hybrid DFT (HSE06) gives 1T-platinum(IV) sulfide (space group P-3m1) a calculated band gap of 1.22 eV. In the lab, PtS2 (P-3m1) shows a band gap of 0.95 eV.